Computed values

Crystal & Space group & Theory & Cell volume per atom [Å3/atom] \\
\hline
O20 Ru1 Ti1 V4 W2 & No. 6 & PET-OMAD-S (machine-learned potential) & 15.4 \\